Computed values

Formula; Symmetry; Functional; Result
Pd₇SbP₂; No. 139; r2SCAN meta-GGA; "ε″ (interband, 0.5 eV) 47; ε″ (interband, 0.75 eV) 68; ε″ (interband, 1 eV) 43; ε″ (interband, 1.25 eV) 21; ε″ (interband, 1.5 eV) 18; ε″ (interband, 2 eV) 14"
YSc₂HfN₄; No. 10; r2SCAN meta-GGA; "ε″ (interband, 3 eV) 3.2; ε″ (interband, 5 eV) 5.2"
Rb₂PaW₃O₁₂; No. 166; r2SCAN meta-GGA; "ε″ (interband, 3 eV) 0.23; ε″ (interband, 5 eV) 4.5"
Y₆As₂TeSe₃; No. 12; r2SCAN+rVV10; "ε″ (interband, 3 eV) 3.9; ε″ (interband, 5 eV) 8.2"
Pt₇InP₂; No. 139; r2SCAN meta-GGA; "ε″ (interband, 0.5 eV) 27; ε″ (interband, 0.75 eV) 27; ε″ (interband, 1 eV) 41; ε″ (interband, 1.25 eV) 44; ε″ (interband, 1.5 eV) 33; ε″ (interband, 2 eV) 20"
Mg3PtBi; P21/m; r2SCAN meta-GGA; "ε″ (interband, 3 eV) 17; ε″ (interband, 5 eV) 5.5"
Ce₂PaO₆; No. 164; r2SCAN meta-GGA; "ε″ (interband, 0.5 eV) 2.2; ε″ (interband, 0.75 eV) 0.71; ε″ (interband, 1 eV) 0.75; ε″ (interband, 1.25 eV) 0.31; ε″ (interband, 1.5 eV) 0.05; ε″ (interband, 2 eV) 0.21"
PuNi3-type GdFe₃; -; r2SCAN meta-GGA; "ε″ (interband, 3 eV) 15; ε″ (interband, 5 eV) 6.8"